Pd₃Ni₃GeSi₂ in P6̄, no. 174
functional: GGA-PBEsol
remark: doubtful: it includes the strain energy of another functional's geometry
heat of formation: -0.61 eV/atom

cubic perovskite yttrium orthoaluminate
functional: MACE-MPA-0+D3(BJ) (machine-learned potential)
heat of formation: -3.46 eV/atom
expt.: YAlO3 (perovskite, Pnma): formation enthalpy = -1813.4 kJ/mol (298 K)